Calculated properties

Q: What does r2SCAN ΔSCF on r2SCAN+rVV10 geometries give for an N atom (in C12H29N3Ta; bonded to 2 C and Ta) of the adsorbed product of the step Ta(NtBu)(NEt2)3 → Ta(NtBu)(NEt2)2* + NEt2* on bare TiN(100) surface (areal coverage of 0.86 per square nanometer) (remark: not checked against measurements; the product may have lower forms)?
A: The initial-state part of the N 1s shift (relative to N bonded to 2 C and Ta in gaseous Ta(NtBu)(NEt2)3, after adding the adsorbate-free surface's work function) is 0.80 eV.